La4Pb3 (space group I-43d) by r2SCAN+rVV10 => net magnetic moment μ 0.00 μ_B/atom
ScCuBaSe3 (space group C2/m, monoclinic) by vdW-DF3-opt2 => crystallographic density Dx 5.48 g/cm^3
CdPd2Li (space group Fm-3m, cubic) by r2SCAN meta-GGA => B0 106 GPa
IrMg2 (space group I4/mmm, tetragonal) by DFT (PBE) => net magnetic moment μ 0.00 μ_B/atom
AgScSe2 (space group P212121), start: r²SCAN by G₀W₀@r2SCAN => lowest direct r2SCAN+G0W0 bandgap 1.85 eV, offset of the smallest direct gap above the band gap in G0W0 starting from r2SCAN 0.00 eV
ScGaB2O6 (space group R-3, rhombohedral) by r2SCAN meta-GGA => crystallographic density Dx 4.16 g/cm^3, cohesive energy 6.44 eV/atom
CdI2-type RhTe2 by r2SCAN+D4 => crystallographic density Dx 8.24 g/cm^3, energy relative to competing phases 39 meV per atom, DOS at the Fermi level 0.53 per eV per atom [lab value: density = 8.26 g/cm³ (X-ray density)]
Pb3WO6 (space group R3) by r2SCAN meta-GGA => crystallographic density Dx 9.41 g/cm^3, energy relative to competing phases 58 meV per atom, cohesive energy 5.04 eV/atom
ZrCaTeO6 (space group P312, trigonal) by r2SCAN meta-GGA => crystallographic density Dx 4.78 g/cm^3, energy relative to competing phases 43 meV per atom, cohesive energy 5.52 eV/atom
K2AgF6 (space group C2/m) by r2SCAN meta-GGA => maximum on-site magnetic moment 0.37 Bohr magnetons, magnetisation μ0M 0.00 T, energy advantage of parallel spin alignment over the best alternative arrangement -3 meV per magnetic atom
OsNpUB6 (space group Pbam, orthorhombic) by r2SCAN meta-GGA => net magnetic moment μ 0.00 μ_B/atom
Li2BaW2O8 (space group P321) by HSE06 hybrid DFT => calculated bandgap 6.68 eV